First-principles data

| formula | space group | system | method | result |
|---|---|---|---|---|
| MAX-phase GaV₂C | - | - | r2SCAN | phonon-limited resistivity at 300 K along the most conductive direction (r2SCAN, with any spin-orbit correction) 17.50 μΩ cm |
| Zr₈N₅ | P4̄m2 | - | r2SCAN | phonon-limited resistivity at 300 K along the most conductive direction (r2SCAN, with any spin-orbit correction) 37.93 μΩ cm |
| BaZn3Al2 | P6/mmm | spin-orbit: if heavy | r2SCAN | phonon-limited resistivity at 300 K along the most conductive direction (r2SCAN, with any spin-orbit correction) 17.46 μΩ cm; resistivity anisotropy ρ_max/ρ_min (r2SCAN, with any spin-orbit correction) 1.46; r2SCAN Ziman electron-phonon resistivity at 77 K, SOC-corrected where applicable 4.11 μΩ cm; phonon-limited TCR at 300 K (r2SCAN, including any SOC correction) 0.354 % per K; Drude relaxation time at 300 K (r2SCAN, with any spin-orbit correction) 9.3 fs; r2SCAN plasma frequency 4.88 eV |
| La2MgAl3 | R-3m | - | r2SCAN | phonon-limited resistivity at 300 K along the most conductive direction (r2SCAN, with any spin-orbit correction) 29.33 μΩ cm |